DFT results

[transition-state theory on r²SCAN+rVV10] clean (100) surface of TiN, reaction [C4H4N]* + Ru(tmm)(CO)3 → [C4H4N]Ru(tmm)(CO)2* + CO (Ru(tmm)(CO)3 = tricarbonyl(trimethylenemethane)ruthenium) at a full inhibitor layer of pyrrole (bound by pyrrole → C4H4N* + ½ H2; 3.9 per nm²), 1.78 nm² surface unit cell, gas-phase pressure of 10 Pa (remark: not checked against measurements; a higher saddle may lie on the way; from a constrained structure, not a true saddle; other bonds change too; with estimated vibrations): decadic logarithm of the reverse reaction rate constant, k in s⁻¹, at 250 °C = 3.4
[transition-state theory on r²SCAN+rVV10] bare W(110) surface, reaction Hf(MeCp)2Me(OMe) → C14H19HfO* + H* (by C-H scission; Hf(MeCp)2Me(OMe) = methoxo(methyl)bis(methylcyclopentadienyl)hafnium) at a full inhibitor layer of butanal (bound by butanal → C4H7O* + ½ H2; 4.0 per nm²), 1.48 nm² surface unit cell, gas-phase pressure of 10 Pa (remark: not checked against measurements; a product has no bond to the surface, and might desorb; with estimated vibrations): decadic logarithm of the reverse reaction rate constant, k in s⁻¹, at 250 °C = 3.9
[transition-state theory on r²SCAN+rVV10] amorphous HfO2 with 6.7 OH per nm², reaction [C5H7O2]* + HfCp2Me2 → Me* + [C5H7O2]Hf(C5H5)2Me* (HfCp2Me2 = bis(cyclopentadienyl)dimethylhafnium) at a full inhibitor layer of acetylacetone (enol) (bound by Hacac + OH* → C5H7O2* + H2O; 3.3 per nm²), less one molecule per cell,, 1.19 nm² cell, gas at 10 Pa (remark: not checked against measurements; a product has no bond to the surface, and might desorb; an unconfirmed saddle; one patch of a glass that a learned potential made; with estimated vibrations): decadic logarithm of the reverse reaction rate constant, k in s⁻¹, at 250 °C = 5.4
[transition-state theory on optB88-vdW//r²SCAN+rVV10] bare Mo(110) surface, reaction MoCl5 → MoCl4* + Cl* at a full inhibitor layer of butanoic acid (bound by nPrCOOH → C4H7O* + O* + ½ H2; 3.9 per nm²), less one molecule per cell,, 1.54 nm² surface unit cell, gas-phase pressure of 10 Pa (remark: not checked against measurements; other bonds change too; with estimated vibrations): decadic logarithm of the reverse reaction rate constant, k in s⁻¹, at 400 °C = 7.6, log10 of the reaction probability per surface collision at 400 °C = 0.0
[transition-state theory on ωB97M-V//r²SCAN+rVV10] a-Al2O3 with an OH site density of 7.2 sites/nm², reaction OH* + PhPO3H2 → C6H6O3P* + H2O (PhPO3H2 = phenylphosphonic acid), 1.11 nm² surface unit cell, gas-phase pressure of 10 Pa (remark: r2SCAN+rVV10 missed its lab check on sticking probabilities; one patch of a glass that a learned potential made; the slab has a lower form; with estimated vibrations): decadic logarithm of the reverse reaction rate constant, k in s⁻¹, at 250 °C = 9.2, log10 of the reaction probability per surface collision at 250 °C = 0.0
[transition-state theory on HSE06-D3(BJ)//r²SCAN+rVV10] amorphous Si3N4 with 4.3 NH2 and 4.3 NH per nm², carrying the product of Mo(C6H6)2 → Mo(C6H6)* + C6H6, reaction Mo(C6H6)* + H2 → MoH(C6H6·H)*, 1.16 nm² surface unit cell, gas-phase pressure of 10 Pa (remark: not checked against measurements; a lower path may exist; its edge-sharing tetrahedra may be unusually reactive; its electronic state is in doubt; one patch of a glass that a learned potential made; the precursor's own reaction is doubtful; the slab has a lower form; with estimated vibrations): decadic logarithm of the reverse reaction rate constant, k in s⁻¹, at 250 °C = 7.3
[transition-state theory on optB88-vdW//r²SCAN+rVV10] bare Ru(0001) surface, reaction HfCp(NMe2)3 → C11H22HfN3* + H* (by C-H scission; HfCp(NMe2)3 = (cyclopentadienyl)tris(dimethylamido)hafnium) at a full inhibitor layer of benzaldehyde (bound by benzaldehyde → C7H5O* + ½ H2; 2.5 per nm²), 1.57 nm² surface unit cell, gas-phase pressure of 10 Pa (remark: not checked against measurements; a product has no bond to the surface, and might desorb; with estimated vibrations): decadic logarithm of the reverse reaction rate constant, k in s⁻¹, at 250 °C = 9.0